First-principles data

| formula | space group | functional | remark | area fraction of the dominant facet family in the Wulff shape [%] |
|---|---|---|---|---|
| orthorhombic Ti3V2Mn3 | Immm | DFT-r2SCAN | 35% if the elements aren't told apart | 25 |
| LiSc2Rh3 | P-3m1 | DFT-r2SCAN | 43% if the elements aren't told apart | 22 |
| Sc4GeSe3 | I4/mmm | r2SCAN+rVV10 | 90% if the elements aren't told apart | 59 |
| orthorhombic Ru7IrO16 | Immm | DFT-r2SCAN | 52% if the elements aren't told apart | 45 |